Simulation summary

compound & space group & functional & remark & energy relative to the composition-weighted average of SrCaGe$_{2}$N$_{2}$ and SrCaSi$_{2}$N$_{2}$ in their P21/m forms [meV per atom] \\
\hline
Sr$_{2}$Ca$_{2}$SiGe$_{3}$N$_{4}$ & Pm, No. 6 & N12 & doubtful: the cell and its end members may not have kept one structure & 8.331 \\